Calculations on GeSn3O8 (P-4m2) with DFT-PBEsol yield a mass density of 2.894 g cm⁻³, an average nearest-neighbor distance of 1.833 Å, a unit-cell parameter a of 6.071 Å, a c-axis length of 8.669 Å and a mean interatomic distance between tin and its 4 nearest neighbouring atoms of 1.911 Å. Calculations on La3Rh3SnSb2 (#38) with DFT-PBEsol yield a mass density of 9.035 g cm⁻³, an average nearest-neighbor distance of 2.885 Å, a unit-cell parameter a of 4.106 Å, a unit-cell edge length b of 13.00 Å, a c-axis length of 7.491 Å and a mean interatomic distance between tin and its 12 nearest neighbouring atoms of 3.163 Å. With DFT-PBEsol, we obtain for CdHg5S6 (#157) a mass density of 7.133 g cm⁻³, an average nearest-neighbor distance of 2.538 Å, a unit-cell parameter a of 7.201 Å, a c-axis length of 6.780 Å, a mean interatomic distance between cadmium and its 4 nearest neighbouring atoms of 2.531 Å and a mean interatomic distance between mercury and its 4 nearest neighbouring atoms of 2.548 Å. Calculations on Mg6P3BrCl2 (R32) with DFT-PBEsol yield a mass density of 2.342 g cm⁻³, an average nearest-neighbor distance of 2.585 Å, a unit-cell parameter a of 7.817 Å, a c-axis length of 15.66 Å, a mean interatomic distance between chlorine and its 5 nearest neighbouring atoms of 2.580 Å and a mean interatomic distance between bromine and its 5 nearest neighbouring atoms of 2.663 Å. With DFT-PBEsol, we obtain for ordered Na0.5Li1.5S3 (#8) a mass density of 2.065 g cm⁻³, an average nearest-neighbor distance of 2.304 Å, a unit-cell parameter a of 7.714 Å, a unit-cell edge length b of 6.653 Å, a c-axis length of 7.403 Å and an angle β between the conventional lattice vectors a and c of 91.87 degrees. Calculations on In3Al2BN6 (P31m) with DFT-PBE yield a mass density of 5.548 g cm⁻³, an average nearest-neighbor distance of 1.830 Å, a unit-cell parameter a of 5.624 Å, a c-axis length of 5.389 Å, a mean interatomic distance between aluminum and its 4 nearest neighbouring atoms of 2.004 Å and a mean interatomic distance between boron and its 4 nearest neighbouring atoms of 1.693 Å. Calculations on GeC3Si16 (#1) with DFT-PBE yield a mass density of 2.718 g cm⁻³, an average nearest-neighbor distance of 2.117 Å, a unit-cell parameter a of 6.319 Å, a unit-cell edge length b of 7.270 Å, a c-axis length of 8.125 Å and a mean interatomic distance between germanium and its 4 nearest neighbouring atoms of 2.365 Å. With DFT-PBEsol, we obtain for Sn3S2Se (#69) a mass density of 5.628 g cm⁻³, an average nearest-neighbor distance of 2.857 Å and a mean interatomic distance between tin and its 6 nearest neighbouring atoms of 2.907 Å. With DFT-PBEsol, we obtain for Ti2SiO6 (#5) a mass density of 2.298 g cm⁻³, an average nearest-neighbor distance of 1.707 Å, a unit-cell parameter a of 9.360 Å, a unit-cell edge length b of 5.612 Å, a c-axis length of 6.046 Å and an angle β between the conventional lattice vectors a and c of 90.36 degrees. Calculations on ordered In0.5Ga1.5O3 (#146) with DFT-PBEsol yield a mass density of 6.686 g cm⁻³, an average nearest-neighbor distance of 1.956 Å, a unit-cell parameter a of 5.136 Å, a c-axis length of 13.70 Å, a mean interatomic distance between indium and its 6 nearest neighbouring atoms of 2.178 Å and a mean interatomic distance between gallium and its 6 nearest neighbouring atoms of 2.017 Å. With DFT-r2SCAN, we obtain for Sr2ZrTiO6 (#87) a mass density of 5.281 g cm⁻³, an average nearest-neighbor distance of 2.107 Å, a unit-cell parameter a of 5.643 Å, a c-axis length of 8.104 Å, a mean interatomic distance between titanium and its 6 nearest neighbouring atoms of 1.965 Å and a mean interatomic distance between zirconium and its 6 nearest neighbouring atoms of 2.084 Å. Calculations on Na4BrCl3 (Pm-3m) with DFT-PBE yield a mass density of 2.396 g cm⁻³, an average nearest-neighbor distance of 2.889 Å, a unit-cell parameter a of 5.777 Å, a mean interatomic distance between chlorine and its 6 nearest neighbouring atoms of 2.889 Å and a mean interatomic distance between bromine and its 6 nearest neighbouring atoms of 2.889 Å. With DFT-PBEsol, we obtain for Y3ScCu4 (#229) a mass density of 6.116 g cm⁻³, an average nearest-neighbor distance of 2.922 Å, a unit-cell parameter a of 6.748 Å, a mean interatomic distance between yttrium and its 8 nearest neighbouring atoms of 2.922 Å and a mean interatomic distance between scandium and its 8 nearest neighbouring atoms of 2.922 Å. Calculations on ZrNbMo4S12 (Cm) with PBE+D3(BJ) yield a mass density of 4.939 g cm⁻³, an average nearest-neighbor distance of 2.411 Å, a unit-cell parameter a of 11.82 Å, a unit-cell edge length b of 9.768 Å, a c-axis length of 5.622 Å and an angle β between the conventional lattice vectors a and c of 99.31 degrees. With DFT-PBEsol, we obtain for Ga2PN (#115) a mass density of 4.985 g cm⁻³, an average nearest-neighbor distance of 2.099 Å, a mean interatomic distance between phosphorus and its 4 nearest neighbouring atoms of 2.282 Å and a mean interatomic distance between nitrogen and its 4 nearest neighbouring atoms of 2.038 Å. Calculations on Sr4PtAu3As4 (#194) with DFT-PBE yield a mass density of 7.902 g cm⁻³, an average nearest-neighbor distance of 2.816 Å, a unit-cell parameter a of 8.899 Å, a c-axis length of 8.800 Å, a mean interatomic distance between platinum and its 3 nearest neighbouring atoms of 2.497 Å and a mean interatomic distance between gold and its 3 nearest neighbouring atoms of 2.594 Å.